Calculated properties

- Li2PbGeCl6 (R3): r2SCAN+rVV10 electron DOS effective mass 5.5 m0, electron effective density of states (Nc) at 300 K 3.2e+20 cm^-3, energy offset of the second conduction band from the first 0.25 eV, m$_{h}$ 7.0 m0, hole density-of-states effective mass 8.9 m0, 300 K effective density of valence-band states N$_{V}$ 6.6e+20 cm^-3
- Zr$_{3}$CSbN (P$\bar{3}$m1): r2SCAN R(450 nm) 48 %, R(550 nm) 60 %, R(633 nm) 64 %, R(650 nm) 64 %
- AlMoTi$_{2}$ (Fm$\bar{3}$m): r2SCAN plasma frequency 3.55 eV, root-mean-square Fermi velocity 3.13 ×10⁵ m/s, λ × ρ$_{0}$ 13.0 ×10⁻¹⁶ Ω m²
- Ga$_{3}$Co$_{8}$Fe$_{4}$Ge (R$\bar{3}$m): r2SCAN saturation magnetization 1.35 T, spin polarization at E$_{F}$ 40 %
- KNbCl6 (C2/c): r2SCAN+rVV10 E(VB) − E(VB−1) 0.00 eV
- ReSc$_{2}$Si$_{2}$ (P4/mbm): r2SCAN absorptive part of the interband relative permittivity at 0.5 eV 26, absorptive part of the interband relative permittivity at 0.75 eV 21, absorptive part of the interband relative permittivity at 1 eV 30, absorptive part of the interband relative permittivity at 1.25 eV 27, absorptive part of the interband relative permittivity at 1.5 eV 24, absorptive part of the interband relative permittivity at 2 eV 16
- Ce2CuO2Se2 (P42/nmc): HSE06 calculated band gap 0.00 eV
- Ti6RuAl (C2/m): r2SCAN interband ε$_{2}$ averaged over 800–2500 nm 44
- BeCd$_{4}$S$_{5}$ (I$\bar{4}$): r2SCAN pressure coefficient of the band gap dE_g/dP 42.6 meV/GPa, calculated volume deformation potential of the band gap a$_{V}$ -2.83 eV, calculated a$_{V}$ (lowest direct gap) -2.83 eV, bulk modulus −V(∂P/∂V) 66.3 GPa
- Sc6Ir5Ag (Immm): r2SCAN R(450 nm) 33 %, R(550 nm) 50 %, R(633 nm) 59 %, R(650 nm) 61 %
- MoMnCsCl$_{6}$ (P312): r2SCAN+U+rVV10 shifted to the HSE06 gap refractive index perpendicular to the c axis at 589 nm 1.77, refractive index along the c axis at 589 nm 1.76
- CoAgO$_{2}$ (P6$_{3}$/mmc): r2SCAN+U m$_{e}$* 0.68 m0
- Cu$_{2}$Pd$_{3}$Mn$_{2}$ (C2/m): r2SCAN formation enthalpy -0.32 eV per atom
- NpK$_{3}$S$_{4}$ (P2/c): r2SCAN+rVV10 energy above hull (E$_{hull}$) 44 meV atom⁻¹, cohesive energy per atom 4.06 eV per atom, crystallographic density D$_{x}$ 3.58 g cm⁻³, formation energy with SOC -1.572 eV per atom
- FeBaCl$_{4}$ (I4$_{1}$22): r2SCAN+U+rVV10 shifted to the HSE06 gap absorption threshold for vertical transitions at α = 1 μm⁻¹ 4.01 eV, calculated onset–gap separation (E$_{onset}$ − E$_{gap}$) 0.36 eV, absorption threshold for vertical transitions at α = 10 μm⁻¹ 5.55 eV, α at 589 nm (direct transitions only) 0.00 per μm, maximum theoretical PV efficiency for a 0.5-micrometer-thick absorber (direct absorption only) 0.0 %
- ZrHfCSb (P6$_{3}$mc): r2SCAN density of electronic states at ε$_{F}$ 0.46 per eV per atom
- Ir$_{4}$BiS$_{8}$ (C2/m): r2SCAN N_6s(E$_{F}$) of Bi in states/(eV·Bi atom) 0.006, N_6p(E$_{F}$) of Bi in states/(eV·Bi atom) 0.25, N_5d(E$_{F}$) of Ir in states/(eV·Ir atom) 0.018, N_3p(E$_{F}$) of S in states/(eV·S atom) 0.013
- V3SBr7 (Cm): r2SCAN+U+rVV10 shifted to the HSE06 gap refractive index in the long-wavelength limit 2.26, electronic dielectric constant 5.11, index of refraction n for 589 nm light 2.57, long-wavelength Δn 0.267, birefringence at a wavelength of 589 nm 0.568, absorption threshold for vertical transitions at α = 1 μm⁻¹ 2.18 eV
- Sr3CaZn2 (P4mm): r2SCAN shortest Ca–Zn bond length 3.20 angstrom, shortest Sr–Zn bond length 3.33 angstrom
- MnPdIrO6 (P-31c): r2SCAN+U N_3d(E$_{F}$) of Mn in states/(eV·Mn atom) 0.25, N_4d(E$_{F}$) of Pd in states/(eV·Pd atom) 0.12, N_5d(E$_{F}$) of Ir in states/(eV·Ir atom) 0.30, N_2p(E$_{F}$) of O in states/(eV·O atom) 0.11
- RuYLa$_{2}$Sr (P4/mmm), 99Ru Mössbauer spectrum: r2SCAN ruthenium isomer shift referenced to metallic ruthenium 0.30 mm/s, eQV_zz(Ru) -0.31 mm/s, principal EFG component V$_{zz}$ at the Ru site -3.97 ×10²¹ V/m², η$_{Q}$(Ru) 0.00
- ScRu5Ga4 (P4/mmm): r2SCAN R(450 nm) 42 %, R(550 nm) 38 %, R(633 nm) 33 %, R(650 nm) 36 %
- Y2W2Si2C (C2/m): r2SCAN shortest W–C bond length 2.01 angstrom, shortest Si–Si bond length 2.46 angstrom, shortest Y–C bond length 2.61 angstrom
- Zr$_{6}$ScN$_{8}$ (Fm$\bar{3}$m): r2SCAN average Bader volume per Sc atom 8.1 Å³, average Bader volume per Zr atom 11.2 Å³, average Bader volume per N atom 13.9 Å³